formula  system  functional  remark  isotropic Ga-69 hyperfine coupling constant of the atom with the largest spin density, charge state -1 [MHz]
substitutional Ga on the As site near the interface of HfO<sub>2</sub> on GaAs(110)  7.3 Å into the GaAs from interface 1, the upper (110) face of GaAs against HfO2, at a site bonded to 4 Ga  HSE06  one site in one model; this method missed its lab check  -36.8